Calculated properties

r²SCAN predicts that a substitutional arsenic impurity at the gallium site in monoclinic gallium oxide (charge +2, on the Ga site with 4 O at 1.84 to 1.87 Å, atom: Ga with 4 O at 1.82 to 1.93 Å, 3.1 Å from the defect) has a Bader charge of Ga (ground state) of 1.92 e and a change in the Bader charge of Ga (from the perfect crystal) of 0.01 e.

r²SCAN gives Si on As's site next to a vacancy of As in zinc-blende GaAs in F-43m (charge +2) a Bader charge of Ga (one atom 1.7 Å from the defect's centre) of 0.38 e, a Bader charge of Ga (mean over 2 atoms 3.1 Å from the defect's centre) of 0.52 e, a Bader charge of As (mean over 3 atoms 3.5 Å from the defect's centre) of -0.66 e, a Bader charge of Ga (mean over 2 atoms 3.6 Å from the defect's centre) of 0.61 e, a Bader charge of Ga (one atom 4.2 Å from the defect's centre) of 0.52 e and a Bader charge of As (mean over 2 atoms 4.5 Å from the defect's centre) of -0.65 e.